First-principles data

At the transition-state theory with Eckart tunneling on r2SCAN-D4//ωB97X-D3(BJ) level, the gas-phase reaction SiCl(CH3)3 + HOSiH2OSiH2OH → Si(CH3)3(OSiH2OSiH2OH) + HCl (second reactant: a molecular model of a pair of neighbouring silanols; surface modeled: silica) (remark: not checked against measurements; a proton relay through the neighboring OH wasn't searched, and can be far lower) shows a log10 of the rate constant in cm³ molecule⁻¹ s⁻¹ (100 °C, high-pressure limit) of -28.3, a log10 of the rate constant in cm³ molecule⁻¹ s⁻¹ (200 °C, high-pressure limit) of -25.9, a log10 of the rate constant in cm³ molecule⁻¹ s⁻¹ (300 °C, high-pressure limit) of -24.2 and a log10 of the rate constant in cm³ molecule⁻¹ s⁻¹ (400 °C, high-pressure limit) of -23.0.
At the transition-state theory with Eckart tunneling on ωB97M-V//ωB97X-D3(BJ) level, the vapor-phase ligand metathesis of MoOCl4 with Al(C2H5)3 giving MoO(C2H5)Cl3 and Al(C2H5)2Cl (remark: not checked against measurements; overstated, as the saddle lies below the reactants) shows a log10 of the rate constant in cm³ molecule⁻¹ s⁻¹ (100 °C, high-pressure limit) of -11.4, a log10 of the rate constant in cm³ molecule⁻¹ s⁻¹ (200 °C, high-pressure limit) of -12.4, a log10 of the rate constant in cm³ molecule⁻¹ s⁻¹ (300 °C, high-pressure limit) of -13.0 and a log10 of the rate constant in cm³ molecule⁻¹ s⁻¹ (400 °C, high-pressure limit) of -13.4.
At the transition-state theory with Eckart tunneling on ωB97M-V//ωB97X-D3(BJ) level, the vapor-phase abstraction reaction of YCl3 with hydrogen atoms producing YCl2 and HCl (remark: not checked against measurements) shows a log10 of the rate constant in cm³ molecule⁻¹ s⁻¹ (100 °C, high-pressure limit) of -19.2, a log10 of the rate constant in cm³ molecule⁻¹ s⁻¹ (200 °C, high-pressure limit) of -16.9, a log10 of the rate constant in cm³ molecule⁻¹ s⁻¹ (300 °C, high-pressure limit) of -15.5 and a log10 of the rate constant in cm³ molecule⁻¹ s⁻¹ (400 °C, high-pressure limit) of -14.5.
At the transition-state theory with Eckart tunneling on ωB97M-V//ωB97X-D3(BJ) level, the SiHCl2 + CHF3 abstraction channel of the gas-phase SiH2Cl2 + CF3 reaction shows a log10 of the rate constant in cm³ molecule⁻¹ s⁻¹ (100 °C, high-pressure limit) of -15.7, a log10 of the rate constant in cm³ molecule⁻¹ s⁻¹ (200 °C, high-pressure limit) of -15.2, a log10 of the rate constant in cm³ molecule⁻¹ s⁻¹ (300 °C, high-pressure limit) of -14.8 and a log10 of the rate constant in cm³ molecule⁻¹ s⁻¹ (400 °C, high-pressure limit) of -14.5.
According to transition-state theory with Eckart tunneling on PW6B95-D3(BJ)//ωB97X-D3(BJ), the insertion reaction GeH4 + GeH2 → GeH3GeH3 in the gas phase (remark: the same calculation in ωB97M-V missed its lab check on rates; part of the path wasn't followed, so the barrier may be higher; overstated, as the saddle lies below the reactants; may be far slower at low pressure) has a log10 of the rate constant in cm³ molecule⁻¹ s⁻¹ (100 °C, high-pressure limit) of -9.5, a log10 of the rate constant in cm³ molecule⁻¹ s⁻¹ (200 °C, high-pressure limit) of -9.6, a log10 of the rate constant in cm³ molecule⁻¹ s⁻¹ (300 °C, high-pressure limit) of -9.8 and a log10 of the rate constant in cm³ molecule⁻¹ s⁻¹ (400 °C, high-pressure limit) of -10.1.
At the transition-state theory with Eckart tunneling on PBE0-D3(BJ)//ωB97X-D3(BJ) level, the gas-phase protolysis WH2Cp2 + HI → WH2CpI + CpH (remark: the same calculation in ωB97M-V missed its lab check on rates) shows a log10 of the rate constant in cm³ molecule⁻¹ s⁻¹ (100 °C, high-pressure limit) of -25.0, a log10 of the rate constant in cm³ molecule⁻¹ s⁻¹ (200 °C, high-pressure limit) of -21.6, a log10 of the rate constant in cm³ molecule⁻¹ s⁻¹ (300 °C, high-pressure limit) of -20.1 and a log10 of the rate constant in cm³ molecule⁻¹ s⁻¹ (400 °C, high-pressure limit) of -19.1.
According to transition-state theory with Eckart tunneling on PBE0-D3(BJ)//ωB97X-D3(BJ), the gas-phase reaction Si(CH3)2(N(CH3)2)2 + Si(NH2)4 → Si(CH3)2(N(CH3)2)(NHSi(NH2)3) + HN(CH3)2 (second reactant: a molecular model of an amino group; surface modeled: silicon nitride) (remark: not checked against measurements) has a log10 of the rate constant in cm³ molecule⁻¹ s⁻¹ (100 °C, high-pressure limit) of -34.7, a log10 of the rate constant in cm³ molecule⁻¹ s⁻¹ (200 °C, high-pressure limit) of -30.8, a log10 of the rate constant in cm³ molecule⁻¹ s⁻¹ (300 °C, high-pressure limit) of -28.3 and a log10 of the rate constant in cm³ molecule⁻¹ s⁻¹ (400 °C, high-pressure limit) of -26.5.
According to transition-state theory with Eckart tunneling on PW6B95-D3(BJ)//ωB97X-D3(BJ), the SiCl3 + CHF3 abstraction channel of the gas-phase SiHCl3 + CF3 reaction has a log10 of the rate constant in cm³ molecule⁻¹ s⁻¹ (100 °C, high-pressure limit) of -15.3, a log10 of the rate constant in cm³ molecule⁻¹ s⁻¹ (200 °C, high-pressure limit) of -15.0, a log10 of the rate constant in cm³ molecule⁻¹ s⁻¹ (300 °C, high-pressure limit) of -14.7 and a log10 of the rate constant in cm³ molecule⁻¹ s⁻¹ (400 °C, high-pressure limit) of -14.5.
According to transition-state theory with Eckart tunneling on r2SCAN-D4//ωB97X-D3(BJ), the Al(CH3)2 + CH4 abstraction channel of the gas-phase AlH(CH3)2 + CH3 reaction has a log10 of the rate constant in cm³ molecule⁻¹ s⁻¹ (100 °C, high-pressure limit) of -12.8, a log10 of the rate constant in cm³ molecule⁻¹ s⁻¹ (200 °C, high-pressure limit) of -12.9, a log10 of the rate constant in cm³ molecule⁻¹ s⁻¹ (300 °C, high-pressure limit) of -12.9 and a log10 of the rate constant in cm³ molecule⁻¹ s⁻¹ (400 °C, high-pressure limit) of -12.8.
At the transition-state theory with Eckart tunneling on r2SCAN-D4//ωB97X-D3(BJ) level, the gas-phase silylation Pt(acac)2 + SiH4 → Pt(SiH3)(acac) + Hacac (Hacac: acetylacetone (enol), acac: acetylacetonate) (remark: not checked against measurements; a far lower saddle may exist) shows a log10 of the rate constant in cm³ molecule⁻¹ s⁻¹ (100 °C, high-pressure limit) of -26.5, a log10 of the rate constant in cm³ molecule⁻¹ s⁻¹ (200 °C, high-pressure limit) of -23.5, a log10 of the rate constant in cm³ molecule⁻¹ s⁻¹ (300 °C, high-pressure limit) of -21.4 and a log10 of the rate constant in cm³ molecule⁻¹ s⁻¹ (400 °C, high-pressure limit) of -20.0.
At the transition-state theory with Eckart tunneling on ωB97M-V//ωB97X-D3(BJ) level, the gas-phase protolysis CoCp2 + N2H4 → Co(NH2NH)Cp + CpH (remark: this method missed its lab check on rates) shows a log10 of the rate constant in cm³ molecule⁻¹ s⁻¹ (100 °C, high-pressure limit) of -31.7, a log10 of the rate constant in cm³ molecule⁻¹ s⁻¹ (200 °C, high-pressure limit) of -27.9, a log10 of the rate constant in cm³ molecule⁻¹ s⁻¹ (300 °C, high-pressure limit) of -25.5 and a log10 of the rate constant in cm³ molecule⁻¹ s⁻¹ (400 °C, high-pressure limit) of -23.7.
At the transition-state theory with Eckart tunneling on PBE0-D3(BJ)//ωB97X-D3(BJ) level, the gas-phase reaction CoCp(CO) + cyclo[NHSiH2NHSiH2] → CoH(cyclo[NSiH2NHSiH2])Cp(CO) (second reactant: a molecular model of a silazane ring of two Si; surface modeled: silicon nitride) (remark: not checked against measurements; a structure keeps a stray imaginary mode; needs a change of spin, so may be far slower) shows a log10 of the rate constant in cm³ molecule⁻¹ s⁻¹ (100 °C, singlet path, high-pressure limit) of -27.1, a log10 of the rate constant in cm³ molecule⁻¹ s⁻¹ (200 °C, singlet path, high-pressure limit) of -24.8, a log10 of the rate constant in cm³ molecule⁻¹ s⁻¹ (300 °C, singlet path, high-pressure limit) of -23.2 and a log10 of the rate constant in cm³ molecule⁻¹ s⁻¹ (400 °C, singlet path, high-pressure limit) of -22.1.
At the transition-state theory with Eckart tunneling on ωB97M-V//ωB97X-D3(BJ) level, the gas-phase oxidative addition Ru(C2H5)Cp(CO) + HCl → RuH(C2H5)CpCl(CO) (remark: this method missed its lab check on rates; may be far slower at low pressure) shows a log10 of the rate constant in cm³ molecule⁻¹ s⁻¹ (100 °C, high-pressure limit) of -16.7, a log10 of the rate constant in cm³ molecule⁻¹ s⁻¹ (200 °C, high-pressure limit) of -15.8, a log10 of the rate constant in cm³ molecule⁻¹ s⁻¹ (300 °C, high-pressure limit) of -15.1 and a log10 of the rate constant in cm³ molecule⁻¹ s⁻¹ (400 °C, high-pressure limit) of -14.7.
At the transition-state theory with Eckart tunneling on PW6B95-D3(BJ)//ωB97X-D3(BJ) level, the gas-phase reaction between WO2Cl2 and Si2H6 yielding the addition product WO(SiH3O)(SiH3)Cl2 (remark: not checked against measurements; may be far slower at low pressure) shows a log10 of the rate constant in cm³ molecule⁻¹ s⁻¹ (100 °C, high-pressure limit) of -29.6, a log10 of the rate constant in cm³ molecule⁻¹ s⁻¹ (200 °C, high-pressure limit) of -26.5, a log10 of the rate constant in cm³ molecule⁻¹ s⁻¹ (300 °C, high-pressure limit) of -24.4 and a log10 of the rate constant in cm³ molecule⁻¹ s⁻¹ (400 °C, high-pressure limit) of -23.0.
According to transition-state theory with Eckart tunneling on r2SCAN-D4//ωB97X-D3(BJ), the homogeneous gas-phase protolytic reaction between IrF6 and N2H4 producing Ir(NH2NH)F5 and HF (remark: the same calculation in ωB97M-V missed its lab check on rates; in ωB97M-V at 300 °C it's limited by collisions, so only an upper bound; spin-contaminated; one step's saddle wasn't found in DFT; needs a change of spin, so may be far slower; overstated, as the saddle lies below the reactants; strong spin-orbit coupling is left out) has a log10 of the rate constant in cm³ molecule⁻¹ s⁻¹ (100 °C, doublet path, high-pressure limit) of -9.4, a log10 of the rate constant in cm³ molecule⁻¹ s⁻¹ (200 °C, doublet path, high-pressure limit) of -9.3, a log10 of the rate constant in cm³ molecule⁻¹ s⁻¹ (300 °C, doublet path, high-pressure limit) of -9.3 and a log10 of the rate constant in cm³ molecule⁻¹ s⁻¹ (400 °C, doublet path, high-pressure limit) of -9.3.
At the transition-state theory with Eckart tunneling on r2SCAN-D4//ωB97X-D3(BJ) level, the gas-phase oxidative addition Rh(acac)(cod) + HI → RhH(acac)(cod)I (acac: acetylacetonate, cod: 1,5-cyclooctadiene) (remark: the same calculation in ωB97M-V missed its lab check on rates; may be far slower at low pressure) shows a log10 of the rate constant in cm³ molecule⁻¹ s⁻¹ (100 °C, high-pressure limit) of -12.6, a log10 of the rate constant in cm³ molecule⁻¹ s⁻¹ (200 °C, high-pressure limit) of -13.0, a log10 of the rate constant in cm³ molecule⁻¹ s⁻¹ (300 °C, high-pressure limit) of -13.2 and a log10 of the rate constant in cm³ molecule⁻¹ s⁻¹ (400 °C, high-pressure limit) of -13.3.
According to transition-state theory with Eckart tunneling on PBE0-D3(BJ)//ωB97X-D3(BJ), the homogeneous gas-phase protolytic reaction between Ir(CH2CHCH2)(CO)3 and N2H4 producing Ir(NH2NH)(CO)3 and CH3CHCH2 (remark: the same calculation in ωB97M-V missed its lab check on rates) has a log10 of the rate constant in cm³ molecule⁻¹ s⁻¹ (100 °C, high-pressure limit) of -21.8, a log10 of the rate constant in cm³ molecule⁻¹ s⁻¹ (200 °C, high-pressure limit) of -20.4, a log10 of the rate constant in cm³ molecule⁻¹ s⁻¹ (300 °C, high-pressure limit) of -19.4 and a log10 of the rate constant in cm³ molecule⁻¹ s⁻¹ (400 °C, high-pressure limit) of -18.6.
According to transition-state theory with Eckart tunneling on CCSD(T)//ωB97X-D3(BJ), the HfF3 + SiH3F abstraction channel of the gas-phase HfF4 + SiH3 reaction (remark: not checked against measurements; strong spin-orbit coupling is left out; its basis overbinds saddles with such heavy atoms, so the barrier is probably too low) has a log10 of the rate constant in cm³ molecule⁻¹ s⁻¹ (100 °C, high-pressure limit) of -19.7, a log10 of the rate constant in cm³ molecule⁻¹ s⁻¹ (200 °C, high-pressure limit) of -18.2, a log10 of the rate constant in cm³ molecule⁻¹ s⁻¹ (300 °C, high-pressure limit) of -17.2 and a log10 of the rate constant in cm³ molecule⁻¹ s⁻¹ (400 °C, high-pressure limit) of -16.5.
At the transition-state theory with Eckart tunneling on r2SCAN-D4//ωB97X-D3(BJ) level, the gas-phase oxidative-addition reaction [Ir(acac)(CO)2] + HI → [IrH(acac)I(CO)2] (acac: acetylacetonate) (remark: the same calculation in ωB97M-V missed its lab check on rates; may be far slower at low pressure) shows a log10 of the rate constant in cm³ molecule⁻¹ s⁻¹ (100 °C, high-pressure limit) of -14.9, a log10 of the rate constant in cm³ molecule⁻¹ s⁻¹ (200 °C, high-pressure limit) of -14.6, a log10 of the rate constant in cm³ molecule⁻¹ s⁻¹ (300 °C, high-pressure limit) of -14.4 and a log10 of the rate constant in cm³ molecule⁻¹ s⁻¹ (400 °C, high-pressure limit) of -14.3.
According to transition-state theory with Eckart tunneling on PW6B95-D3(BJ)//ωB97X-D3(BJ), the gas-phase reaction Si(CH3)2(N(CH3)2)2 + SiH3NHSiH3 → Si(CH3)2(N(CH3)2)(N(SiH3)2) + HN(CH3)2 (second reactant: a molecular model of an imide bridge; surface modeled: silicon nitride) (remark: not checked against measurements) has a log10 of the rate constant in cm³ molecule⁻¹ s⁻¹ (100 °C, high-pressure limit) of -31.5, a log10 of the rate constant in cm³ molecule⁻¹ s⁻¹ (200 °C, high-pressure limit) of -28.4, a log10 of the rate constant in cm³ molecule⁻¹ s⁻¹ (300 °C, high-pressure limit) of -26.4 and a log10 of the rate constant in cm³ molecule⁻¹ s⁻¹ (400 °C, high-pressure limit) of -24.9.
According to transition-state theory with Eckart tunneling on PBE0-D3(BJ)//ωB97X-D3(BJ), the gas-phase protolysis Rh(cod)Cp + N2H4 → Rh(NH2NH)(cod) + CpH (cod: 1,5-cyclooctadiene) (remark: the same calculation in ωB97M-V missed its lab check on rates) has a log10 of the rate constant in cm³ molecule⁻¹ s⁻¹ (100 °C, high-pressure limit) of -31.8, a log10 of the rate constant in cm³ molecule⁻¹ s⁻¹ (200 °C, high-pressure limit) of -28.2, a log10 of the rate constant in cm³ molecule⁻¹ s⁻¹ (300 °C, high-pressure limit) of -25.9 and a log10 of the rate constant in cm³ molecule⁻¹ s⁻¹ (400 °C, high-pressure limit) of -24.2.
At the transition-state theory with Eckart tunneling on CCSD(T)//ωB97X-D3(BJ) level, the gas-phase ligand exchange MoOCl4 + SiH2I2 → MoOCl3I + SiH2ClI (remark: not checked against measurements; its basis overbinds saddles with such heavy atoms, so the barrier is probably too low) shows a log10 of the rate constant in cm³ molecule⁻¹ s⁻¹ (100 °C, high-pressure limit) of -24.8, a log10 of the rate constant in cm³ molecule⁻¹ s⁻¹ (200 °C, high-pressure limit) of -22.8, a log10 of the rate constant in cm³ molecule⁻¹ s⁻¹ (300 °C, high-pressure limit) of -21.5 and a log10 of the rate constant in cm³ molecule⁻¹ s⁻¹ (400 °C, high-pressure limit) of -20.5.
At the transition-state theory with Eckart tunneling on ωB97M-V//ωB97X-D3(BJ) level, the gas-phase ligand exchange Ru(C2H5)Cp(CO)2 + SiH2Cl2 → RuHCp(CO)2 + SiHCl2CH2CH3 (remark: not checked against measurements; part of the path wasn't followed, so the barrier may be higher) shows a log10 of the rate constant in cm³ molecule⁻¹ s⁻¹ (100 °C, high-pressure limit) of -40.1, a log10 of the rate constant in cm³ molecule⁻¹ s⁻¹ (200 °C, high-pressure limit) of -35.0, a log10 of the rate constant in cm³ molecule⁻¹ s⁻¹ (300 °C, high-pressure limit) of -31.6 and a log10 of the rate constant in cm³ molecule⁻¹ s⁻¹ (400 °C, high-pressure limit) of -29.2.
According to transition-state theory with Eckart tunneling on ωB97M-V//ωB97X-D3(BJ), the vapor-phase ligand metathesis of Sn(CH3)4 with AlH3 giving SnH(CH3)3 and AlH2(CH3) (remark: not checked against measurements) has a log10 of the rate constant in cm³ molecule⁻¹ s⁻¹ (100 °C, high-pressure limit) of -17.3, a log10 of the rate constant in cm³ molecule⁻¹ s⁻¹ (200 °C, high-pressure limit) of -16.5, a log10 of the rate constant in cm³ molecule⁻¹ s⁻¹ (300 °C, high-pressure limit) of -15.9 and a log10 of the rate constant in cm³ molecule⁻¹ s⁻¹ (400 °C, high-pressure limit) of -15.4.
According to transition-state theory with Eckart tunneling on PW6B95-D3(BJ)//ωB97X-D3(BJ), the gas-phase reaction MoOCl4 + cyclo[OSiH2OSiH2OSiH2OSiH2] → MoO(OSiH2OSiH2OSiH2OSiH2Cl)Cl3 (second reactant: a molecular model of a siloxane ring of four Si; surface modeled: silica) (remark: not checked against measurements) has a log10 of the rate constant in cm³ molecule⁻¹ s⁻¹ (100 °C, high-pressure limit) of -23.6, a log10 of the rate constant in cm³ molecule⁻¹ s⁻¹ (200 °C, high-pressure limit) of -22.0, a log10 of the rate constant in cm³ molecule⁻¹ s⁻¹ (300 °C, high-pressure limit) of -20.9 and a log10 of the rate constant in cm³ molecule⁻¹ s⁻¹ (400 °C, high-pressure limit) of -20.1.
At the transition-state theory with Eckart tunneling on PW6B95-D3(BJ)//ωB97X-D3(BJ) level, the SnCl + SiH3Cl abstraction channel of the gas-phase SnCl2 + SiH3 reaction (remark: overstated, as the saddle lies below the reactants) shows a log10 of the rate constant in cm³ molecule⁻¹ s⁻¹ (100 °C, high-pressure limit) of -9.4, a log10 of the rate constant in cm³ molecule⁻¹ s⁻¹ (200 °C, high-pressure limit) of -9.6, a log10 of the rate constant in cm³ molecule⁻¹ s⁻¹ (300 °C, high-pressure limit) of -10.1 and a log10 of the rate constant in cm³ molecule⁻¹ s⁻¹ (400 °C, high-pressure limit) of -10.5.
At the transition-state theory with Eckart tunneling on PBE0-D3(BJ)//ωB97X-D3(BJ) level, the gas-phase protolysis Rh(acac)(cod) + HI → Rh(cod)I + Hacac (Hacac: acetylacetone (enol), acac: acetylacetonate, cod: 1,5-cyclooctadiene) (remark: the same calculation in ωB97M-V missed its lab check on rates) shows a log10 of the rate constant in cm³ molecule⁻¹ s⁻¹ (100 °C, high-pressure limit) of -14.4, a log10 of the rate constant in cm³ molecule⁻¹ s⁻¹ (200 °C, high-pressure limit) of -14.4, a log10 of the rate constant in cm³ molecule⁻¹ s⁻¹ (300 °C, high-pressure limit) of -14.3 and a log10 of the rate constant in cm³ molecule⁻¹ s⁻¹ (400 °C, high-pressure limit) of -14.2.
At the transition-state theory with Eckart tunneling on PW6B95-D3(BJ)//ωB97X-D3(BJ) level, the gas-phase reaction Hf(MeCp)2(CH3)2 + cyclo[NHSiH2NHSiH2] → Hf(cyclo[NSiH2NHSiH2])(MeCp)2(CH3) + CH4 (second reactant: a molecular model of a silazane ring of two Si; surface modeled: silicon nitride) (remark: not checked against measurements; a structure keeps a stray imaginary mode) shows a log10 of the rate constant in cm³ molecule⁻¹ s⁻¹ (100 °C, high-pressure limit) of -22.0, a log10 of the rate constant in cm³ molecule⁻¹ s⁻¹ (200 °C, high-pressure limit) of -21.0, a log10 of the rate constant in cm³ molecule⁻¹ s⁻¹ (300 °C, high-pressure limit) of -20.3 and a log10 of the rate constant in cm³ molecule⁻¹ s⁻¹ (400 °C, high-pressure limit) of -19.7.
According to transition-state theory with Eckart tunneling on PBE0-D3(BJ)//ωB97X-D3(BJ), the gas-phase silylation Al(CH3CH(CH3)O)(CH3)2 + SiH4 → Al(CH3CH(CH3)O)(SiH3)(CH3) + CH4 (remark: not checked against measurements) has a log10 of the rate constant in cm³ molecule⁻¹ s⁻¹ (100 °C, high-pressure limit) of -30.8, a log10 of the rate constant in cm³ molecule⁻¹ s⁻¹ (200 °C, high-pressure limit) of -27.3, a log10 of the rate constant in cm³ molecule⁻¹ s⁻¹ (300 °C, high-pressure limit) of -24.9 and a log10 of the rate constant in cm³ molecule⁻¹ s⁻¹ (400 °C, high-pressure limit) of -23.1.
According to transition-state theory with Eckart tunneling on ωB97M-V//ωB97X-D3(BJ), the gas-phase protolysis MoO2Cl2 + CH3OH → MoO2(CH3O)Cl + HCl (remark: this method missed its lab check on rates) has a log10 of the rate constant in cm³ molecule⁻¹ s⁻¹ (100 °C, high-pressure limit) of -18.4, a log10 of the rate constant in cm³ molecule⁻¹ s⁻¹ (200 °C, high-pressure limit) of -17.5, a log10 of the rate constant in cm³ molecule⁻¹ s⁻¹ (300 °C, high-pressure limit) of -16.9 and a log10 of the rate constant in cm³ molecule⁻¹ s⁻¹ (400 °C, high-pressure limit) of -16.5.
At the transition-state theory with Eckart tunneling on ωB97M-V//ωB97X-D3(BJ) level, the gas-phase abstraction Si(CH3)3(N(CH3)2) + CH3 → Si(CH2)(CH3)2(N(CH3)2) + CH4 shows a log10 of the rate constant in cm³ molecule⁻¹ s⁻¹ (100 °C, high-pressure limit) of -19.3, a log10 of the rate constant in cm³ molecule⁻¹ s⁻¹ (200 °C, high-pressure limit) of -18.2, a log10 of the rate constant in cm³ molecule⁻¹ s⁻¹ (300 °C, high-pressure limit) of -17.4 and a log10 of the rate constant in cm³ molecule⁻¹ s⁻¹ (400 °C, high-pressure limit) of -16.7.
According to transition-state theory with Eckart tunneling on ωB97M-V//ωB97X-D3(BJ), the gas-phase reaction Si(OCH3)3(CH2CH2CH3) + SiH(OSiH3)3 → Si(OCH3)2(CH2CH2CH3)(Si(OSiH3)3) + CH3OH (second reactant: a molecular model of a hydride; surface modeled: silica) (remark: not checked against measurements) has a log10 of the rate constant in cm³ molecule⁻¹ s⁻¹ (100 °C, high-pressure limit) of -51.7, a log10 of the rate constant in cm³ molecule⁻¹ s⁻¹ (200 °C, high-pressure limit) of -44.3, a log10 of the rate constant in cm³ molecule⁻¹ s⁻¹ (300 °C, high-pressure limit) of -39.5 and a log10 of the rate constant in cm³ molecule⁻¹ s⁻¹ (400 °C, high-pressure limit) of -36.0.